{"compound": "rhombohedral Ge3Si3N8", "space_group": "R3", "system": "v_{Ge}⁰ center, 28-atom cell", "method": "DFT (PBEsol)", "mean outward shift of the defect site's first shell of neighbours [Å]": 0.002, "largest shift of a host atom [Å]": 0.124}